Calculated properties

r2SCAN shifted to the HSE06 gap with spin–orbit coupling gives BiSbO₃ in C2/c a refractive index nb at 589 nm of 2.49, a refractive index at 589 nm for light polarized at 27° to a of 2.54 and a refractive index at 12° from [001] at a wavelength of 589 nm of 2.59.
r²SCAN predicts that La₂HAsO in I4̄m2 has a minimum lanthanum–hydrogen bond distance d_min of 2.41 angstrom, a minimum lanthanum–oxygen bond distance d_min of 2.41 angstrom and a minimum lanthanum–arsenic bond distance d_min of 3.29 angstrom.